Calculated properties

Ru(10-10) with one Ru atom 3.0 Å below the surface replaced by F was studied in rev-vdW-DF2 (remark: this method missed its lab check on pure metals), where its substitution energy (F taken from gaseous HF minus ½ H2, Ru returned to solid Ru) equals 4.42 eV and its segregation energy (from the like site 4.6 Å deep, negative if this site is favored) equals 0.01 eV.
a single Pt-for-Al substitution in the surface plane of CoAl(110) with mixed Al/Co termination was studied in r2SCAN+rVV10 on rescaled rev-vdW-DF2 geometries (remark: the same calculation in rev-vdW-DF2 missed its lab check on pure metals; the slab may have a lower magnetic state), where its substitution energy (Pt taken from solid Pt, Al returned to solid Al) equals 1.27 eV.
Within PBEsol on r2SCAN geometries, Cu on Zr's site in amorphous Ru50Zr50 (mean over sites) (remark: not checked against measurements; a learned potential made the glass; only 1 site gave a value) is found to have a substitution energy (against bulk Cu and bulk Zr) of 1.75 eV.
Within BEEF-vdW on rescaled rev-vdW-DF2 geometries, Mn-substituted Cu(110) (one host atom replaced in the top layer) (remark: the same calculation in rev-vdW-DF2 missed its lab check on pure metals) is found to have a substitution energy (Mn taken from a free Mn atom, Cu returned to solid Cu) of -2.89 eV and a segregation energy (from the like site 3.7 Å deep, negative if this site is favored) of 0.04 eV.
Within BEEF-vdW on rescaled rev-vdW-DF2 geometries, the MnP-type RhSi(011) slab in which one Rh atom 0.5 Å below the Si-terminated surface is replaced by Hf (axes b < a < c) (remark: the same calculation in rev-vdW-DF2 missed its lab check on pure metals) is found to have a substitution energy (Hf taken from solid Hf, Rh returned to solid Rh) of 1.27 eV and a segregation energy (from the like site 3.3 Å deep, negative if this site is favored) of 0.13 eV.
Within RPBE on rescaled rev-vdW-DF2 geometries, Ag in place of one W atom in the top plane of the W(110) surface (remark: the same calculation in rev-vdW-DF2 missed its lab check on pure metals) is found to have a substitution energy (Ag taken from solid Ag, W returned to solid W) of 0.50 eV and a segregation energy (from the like site 4.4 Å deep, negative if this site is favored) of -2.00 eV.
one sulfur atom incorporated on the tantalum sublattice of TaSi2 at 0.8 Å below the silicon-terminated (10-12) face (S relaxes off the site) was studied in r2SCAN+rVV10 on rescaled rev-vdW-DF2 geometries (remark: the same calculation in rev-vdW-DF2 missed its lab check on pure metals; metastable, as the impurity lies lower away from the site), where its substitution energy (S taken from gaseous H2S minus H2, Ta returned to solid Ta) equals 1.37 eV and its segregation energy (from the like site 4.2 Å deep, negative if this site is favored) equals -3.06 eV.
In-substituted Mo(100) (one host atom replaced in the top layer) was studied in rev-vdW-DF2 (remark: this method missed its lab check on pure metals), where its substitution energy (In taken from gaseous InH3 minus 3/2 H2, Mo returned to solid Mo) equals -3.75 eV and its segregation energy (from the like site 4.6 Å deep, negative if this site is favored) equals -3.03 eV.
Br in place of one Si atom 0.6 Å below the Si-terminated hexagonal MoSi2(10-11) surface (Br relaxes off the site) was studied in rev-vdW-DF2 (remark: this method missed its lab check on pure metals), where its substitution energy (Br taken from gaseous HBr minus ½ H2, Si returned to solid Si) equals -0.48 eV and its segregation energy (from the like site 4.5 Å deep, negative if this site is favored) equals -4.53 eV.
Ir in place of one Sc atom 0.2 Å below the Al/Sc-terminated Al3Sc(111) surface was studied in r2SCAN+rVV10 on rescaled rev-vdW-DF2 geometries (remark: the same calculation in rev-vdW-DF2 missed its lab check on pure metals), where its substitution energy (Ir taken from solid Ir, Sc returned to solid Sc) equals 0.30 eV and its segregation energy (from the like site 4.9 Å deep, negative if this site is favored) equals -1.18 eV.
Within r2SCAN+rVV10 on rescaled rev-vdW-DF2 geometries, Cl substituting for one Al atom at a depth of 5.7 Å in Al-terminated NiAl(100) (remark: the same calculation in rev-vdW-DF2 missed its lab check on pure metals; the clean slab may be magnetic) is found to have a substitution energy (Cl taken from gaseous HCl minus ½ H2, Al returned to solid Al) of 5.09 eV.
Within BEEF-vdW on rescaled rev-vdW-DF2 geometries, substitutional B at the Ti site 1.8 Å below the Si-terminated C54-TiSi2(111) surface (axes a < b < c, B relaxes off the site) (remark: the same calculation in rev-vdW-DF2 missed its lab check on pure metals; the clean surface is partly reconstructed; a host atom moved far off its site; metastable, as the impurity lies lower away from the site) is found to have a substitution energy (B taken from gaseous BH3 minus 3/2 H2, Ti returned to solid Ti) of 3.16 eV.
substitutional O on the Ni site 0.7 Å below the Ni-terminated δ-Ni2Si(100) surface (axes b < a < c, O relaxes off the site) was studied in rev-vdW-DF2 (remark: this method missed its lab check on pure metals; the clean slab may be magnetic), where its substitution energy (O taken from gaseous H2O minus H2, Ni returned to ferromagnetic solid Ni) equals 0.64 eV.
stepped Rh(211) with one Rh atom at a depth of 4.5 Å replaced by Ta was studied in RPBE on rescaled rev-vdW-DF2 geometries (remark: the same calculation in rev-vdW-DF2 missed its lab check on pure metals), where its substitution energy (Ta taken from solid Ta, Rh returned to solid Rh) equals -1.87 eV.
substitutional B at the Ru site 2.2 Å below the Ru/Si-terminated (110) surface of CsCl-type RuSi (B relaxes off the site) was studied in BEEF-vdW on rescaled rev-vdW-DF2 geometries (remark: the same calculation in rev-vdW-DF2 missed its lab check on pure metals), where its substitution energy (B taken from gaseous BH3 minus 3/2 H2, Ru returned to solid Ru) equals 2.09 eV and its segregation energy (from the like site 4.2 Å deep, negative if this site is favored) equals -0.97 eV.
Within rev-vdW-DF2, Sb in place of one Ir atom 0.7 Å below the stepped Ir(211) surface (Sb relaxes off the site) (remark: this method missed its lab check on pure metals; metastable, as the impurity lies lower away from the site) is found to have a substitution energy (Sb taken from gaseous SbH3 minus 3/2 H2, Ir returned to solid Ir) of -2.64 eV and a segregation energy (from the like site 4.6 Å deep, negative if this site is favored) of -2.62 eV.
one Mo atom filling a single Si vacancy in the uppermost plane of the Co/Si-terminated CoSi2 (110) facet (Mo relaxes off the site) was studied in BEEF-vdW on rescaled rev-vdW-DF2 geometries (remark: the same calculation in rev-vdW-DF2 missed its lab check on pure metals), where its substitution energy (Mo taken from solid Mo, Si returned to solid Si) equals 1.11 eV and its segregation energy (from the like site 3.8 Å deep, negative if this site is favored) equals 0.33 eV.
one antimony atom incorporated on the tantalum sublattice of Al3Ta at 1.3 Å below the aluminum-terminated (110) face (Sb relaxes off the site) was studied in r2SCAN+rVV10 on rescaled rev-vdW-DF2 geometries (remark: the same calculation in rev-vdW-DF2 missed its lab check on pure metals), where its substitution energy (Sb taken from gaseous SbH3 minus 3/2 H2, Ta returned to solid Ta) equals 0.76 eV and its segregation energy (from the like site 4.0 Å deep, negative if this site is favored) equals -1.33 eV.
Within rev-vdW-DF2, Si in place of one Al atom 5.4 Å below the Al-terminated Al3Ti(110) surface (remark: this method missed its lab check on pure metals) is found to have a substitution energy (Si taken from solid Si, Al returned to solid Al) of -0.20 eV.
Ru on W's site in amorphous WSi2 (mean over sites) was studied in DFT (r2SCAN) (remark: not checked against measurements; a learned potential made the glass), where its substitution energy (against bulk Ru and bulk W) equals -0.85 eV.
Within r2SCAN+rVV10 on rescaled rev-vdW-DF2 geometries, Ge in place of one Co atom 0.9 Å below the Co/Si-terminated CoSi(100) surface (Ge relaxes off the site) (remark: the same calculation in rev-vdW-DF2 missed its lab check on pure metals; the slab may have a lower magnetic state; the clean slab may be magnetic) is found to have a substitution energy (Ge taken from solid Ge, Co returned to ferromagnetic solid Co) of 0.58 eV.
Within BEEF-vdW on rescaled rev-vdW-DF2 geometries, one indium atom incorporated on the molybdenum sublattice of Mo3Si at 1.5 Å below the silicon-terminated (110) face (In relaxes off the site) (remark: the same calculation in rev-vdW-DF2 missed its lab check on pure metals) is found to have a substitution energy (In taken from gaseous InH3 minus 3/2 H2, Mo returned to solid Mo) of -0.55 eV and a segregation energy (from the like site 4.1 Å deep, negative if this site is favored) of -1.48 eV.
substitutional C at the Cu site 3.5 Å below the Al-terminated θ-CuAl2(001) surface (C relaxes off the site) was studied in r2SCAN+rVV10 on rescaled rev-vdW-DF2 geometries (remark: the same calculation in rev-vdW-DF2 missed its lab check on pure metals), where its substitution energy (C taken from gaseous CH4 minus 2 H2, Cu returned to solid Cu) equals 3.79 eV.
Within RPBE on rescaled rev-vdW-DF2 geometries, C in place of one Ni atom 1.7 Å below the ferromagnetic Ni(100) surface (C relaxes off the site) (remark: the same calculation in rev-vdW-DF2 missed its lab check on pure metals) is found to have a substitution energy (C taken from gaseous CH4 minus 2 H2, Ni returned to ferromagnetic solid Ni) of 2.16 eV and a segregation energy (from the like site 5.2 Å deep, negative if this site is favored) of -1.17 eV.
Within RPBE on rescaled rev-vdW-DF2 geometries, C in place of one Ta atom 3.3 Å below the N-terminated ε-TaN(10-11) surface (C relaxes off the site) (remark: the same calculation in rev-vdW-DF2 missed its lab check on pure metals) is found to have a substitution energy (C taken from gaseous CH4 minus 2 H2, Ta returned to solid Ta) of 6.56 eV.
Within BEEF-vdW on rescaled rev-vdW-DF2 geometries, Mo substituting for one Al atom at a depth of 2.8 Å in Al-terminated RuAl(100) (remark: the same calculation in rev-vdW-DF2 missed its lab check on pure metals) is found to have a substitution energy (Mo taken from solid Mo, Al returned to solid Al) of 0.92 eV and a segregation energy (from the like site 5.8 Å deep, negative if this site is favored) of 0.25 eV.
Al in place of one Ni atom 0.7 Å below the Si-terminated NiSi2(111) surface was studied in r2SCAN+rVV10 on rescaled rev-vdW-DF2 geometries (remark: the same calculation in rev-vdW-DF2 missed its lab check on pure metals), where its substitution energy (Al taken from solid Al, Ni returned to ferromagnetic solid Ni) equals 2.14 eV.
Within RPBE on rescaled rev-vdW-DF2 geometries, Mo in place of one Ni atom 1.6 Å below the Ni/Si-terminated NiSi(010) surface (axes b < a < c) (remark: the same calculation in rev-vdW-DF2 missed its lab check on pure metals) is found to have a substitution energy (Mo taken from solid Mo, Ni returned to ferromagnetic solid Ni) of 1.04 eV and a segregation energy (from the like site 5.0 Å deep, negative if this site is favored) of -0.51 eV.
Within DFT (r2SCAN), Zr on Ti's site in amorphous Ti42C17N41 (mean over sites) (remark: not checked against measurements; a learned potential made the glass) is found to have a substitution energy (against bulk Zr and bulk Ti) of 0.30 eV.
a single Ta-for-W substitution 5.1 Å under the terminating Si plane of tetragonal WSi2(112) was studied in RPBE on rescaled rev-vdW-DF2 geometries (remark: the same calculation in rev-vdW-DF2 missed its lab check on pure metals), where its substitution energy (Ta taken from solid Ta, W returned to solid W) equals -0.06 eV.
Within r2SCAN+rVV10 on rescaled rev-vdW-DF2 geometries, O in place of one Al atom 4.3 Å below the Al/Rh-terminated RhAl(110) surface (O relaxes off the site) (remark: the same calculation in rev-vdW-DF2 missed its lab check on pure metals) is found to have a substitution energy (O taken from gaseous H2O minus H2, Al returned to solid Al) of 5.53 eV.
Within r2SCAN+rVV10 on rescaled rev-vdW-DF2 geometries, Ti substituting for one Si atom at a depth of 1.5 Å in Si-terminated IrSi(011) (axes b < a < c) (remark: the same calculation in rev-vdW-DF2 missed its lab check on pure metals; a whole plane shifted sideways, so it may depend on the slab's size) is found to have a substitution energy (Ti taken from solid Ti, Si returned to solid Si) of 0.38 eV.